First-principles data

B3 Nb1 O13 Ti3 [R3] | a fit to the RPA's screening (on r²SCAN's bands) | inverse screening radius 1.43 Å⁻¹
Mg3HgS4 [P-3m1] | DFT-r2SCAN | formation energy per atom -1.27 eV per atom
Li7Si2 [P-3m1], (10-10) surface | DFT-r2SCAN | work function Φ 2.97 eV
Ga5 K1 P6 Sn1(11-20) surface [R3m] | DFT-r2SCAN | surface formation energy 0.86 J/m2
B2 Be1 O4 [Pc], temperature: 300 | DFT-HSE06 | c-axis κl at room temperature obtained by solving the BTE at the HSE06 level 155.27 W/(m·K)
Mo3 O14 V2 [Pc] | r²SCAN+U | density 4.06 g/cc | energy relative to the most stable decomposition products 22 meV atom⁻¹
Mg3 Sb2 [Fdd2] | DFT-r2SCAN | total magnetic moment per atom 0.00 μ_B/atom
Al1 Sb1 [Pnnm] | r²SCAN+rVV10 | total magnetic moment per atom 0.00 μ_B/atom
Mg5 Pt5 Sb1 [P3m1] | r²SCAN+rVV10 | bulk modulus K 124 GPa
Au1 In1 Zr6 [F4132] | DFT-r2SCAN | formation energy per atom -0.34 eV per atom
Hf2 N7 Sc5 [C2/m] | DFT-r2SCAN | cell volume per atom 11.4 Å³/atom
Au3NbTe4 [Fmm2] | DFT-HSE06 | theoretical minimum vertical gap between the valence and conduction bands 1.31 eV